Computed values

When Fe2Sb in P4/nmm is calculated with DFT-PBEsol, the density of states within about 0.4 eV of the Fermi level is 0.890 states/eV per atom, the spin polarisation near the Fermi level is -25.40 %, the highest zone-centre vibration of the computed cell is 286.8 cm⁻¹ and the largest spin moment on one atom is 2.372 μB.

We ran DFT-PBEsol on MoTaC2 in P-6 and found that its density of states within about 0.4 eV of the Fermi level is 0.408 states/eV per atom, its shear modulus (Hill average) is 131.1 GPa, its Young's modulus (Hill average) is 343.1 GPa, its elastic constant C11 is 444.9 GPa, its elastic constant C12 is 225.0 GPa and its elastic constant C13 is 179.9 GPa.

We ran DFT-PBEsol on Mo2CaO4 in Cmcm and found that its density of states within about 0.4 eV of the Fermi level is 0.290 states/eV per atom.

We ran MS-B86bl on L11 PdAg in R-3m and found that its density of states within about 0.4 eV of the Fermi level is 0.968 states/eV per atom.

When Zr4CuPdAs6 in I-42m is calculated with DFT-r2SCAN, the density of states within about 0.4 eV of the Fermi level is 0.377 states/eV per atom and the highest zone-centre vibration of the computed cell is 240.2 cm⁻¹.

When Sn6PdCuBa2 in Amm2 is calculated with DFT-r2SCAN, the density of states within about 0.4 eV of the Fermi level is 0.330 states/eV per atom, the highest zone-centre vibration of the computed cell is 168.2 cm⁻¹ and the energy of mixing from BaPdSn3 and BaCuSn3 in the I4mm structure is -2.240 meV/atom.

When Ni5Co2Fe in P2/m is calculated with DFT-HSE06, the density of states within about 0.4 eV of the Fermi level is 0.330 states/eV per atom, the spin polarisation near the Fermi level is -34.79 %, the largest spin moment on one atom is 3.373 μB and the energy of mixing from Co3Ni5 and Fe3Ni5 in the P2/m structure is -31.77 meV/atom.

We ran DFT-r2SCAN on AlMoTi6C4 in P-6m2 and found that its density of states within about 0.4 eV of the Fermi level is 0.460 states/eV per atom.

When SnSi4C in Cm is calculated with DFT-HSE06, the density of states within about 0.4 eV of the Fermi level is 0.160 states/eV per atom.

We ran DFT (LDA) on NbCrBa2S6 in Fm-3m (remark: not the ground state) and found that its density of states within about 0.4 eV of the Fermi level is 0.443 states/eV per atom, its spin polarisation near the Fermi level is 32.62 % and its largest spin moment on one atom is 2.683 μB.

We ran DFT-PBEsol on AuPd4 in Fmmm and found that its density of states within about 0.4 eV of the Fermi level is 1.438 states/eV per atom and its highest zone-centre vibration of the computed cell is 215.3 cm⁻¹.

When Zr5NbC2N4 in Amm2 is calculated with DFT-r2SCAN, the density of states within about 0.4 eV of the Fermi level is 0.501 states/eV per atom.

When In6Cu3Hf2La in C2/m is calculated with AM05, the density of states within about 0.4 eV of the Fermi level is 0.487 states/eV per atom.

When Ag is calculated with DFT-PBEsol, the density of states within about 0.4 eV of the Fermi level is 0.262 states/eV per atom, the Drude plasma energy (mean over directions) is 9.211 eV and the resistivity times mean free path, ρλ (mean over directions) is 8.332 10⁻¹⁶ Ω m². In experiments on it, the plasma energy is 8.81 eV.

We ran DFT-HSE06 on GaPd2Pt in Fmmm and found that its density of states within about 0.4 eV of the Fermi level is 0.356 states/eV per atom.

We ran DFT-PBEsol on Ca2Rh3Cu2B4 in Fmmm and found that its density of states within about 0.4 eV of the Fermi level is 0.366 states/eV per atom, its shear modulus (Hill average) is 64.18 GPa, its Young's modulus (Hill average) is 167.9 GPa, its Poisson's ratio (Hill average) is 0.308, its longitudinal speed of sound in a polycrystal is 5.976 km/s and its transverse speed of sound in a polycrystal is 3.146 km/s.

When AlNiFeTa in I-4m2 is calculated with optB86b-vdW, the density of states within about 0.4 eV of the Fermi level is 0.802 states/eV per atom, the spin polarisation near the Fermi level is 0.46 % and the largest spin moment on one atom is 0.810 μB.

When Zn4Cu6VTa in I4/mmm (under an applied pressure of 15 GPa) is calculated with DFT-r2SCAN, the density of states within about 0.4 eV of the Fermi level is 0.446 states/eV per atom.

We ran AM05 on Mn2NiPt9 in P-3m1 (+2.4% biaxial strain in the (0001) plane) and found that its density of states within about 0.4 eV of the Fermi level is 1.139 states/eV per atom, its spin polarisation near the Fermi level is -0.39 % and its largest spin moment on one atom is 3.696 μB.

We ran vdW-DF2 on Cu3Ni2Zr in Cmmm and found that its density of states within about 0.4 eV of the Fermi level is 0.697 states/eV per atom.

When Ru5PdTa2Si4 in I4/mmm is calculated with HISS, the density of states within about 0.4 eV of the Fermi level is 0.292 states/eV per atom.

We ran DFT (LDA) on SnPt10Ge in P-1 and found that its density of states within about 0.4 eV of the Fermi level is 0.826 states/eV per atom.

When Hg4SiGe3Te4 in P3m1 (-1.5% isotropic strain within the (0001) plane) is calculated with DFT-r2SCAN, the density of states within about 0.4 eV of the Fermi level is 0.200 states/eV per atom and the mean in-plane stress, positive in tension is -0.433 GPa.

When Ga2NbTa in Pm is calculated with rMS-RPBEl, the density of states within about 0.4 eV of the Fermi level is 0.280 states/eV per atom and the energy of mixing from NbGa and TaGa in the Cmcm structure is -2.196 meV/atom.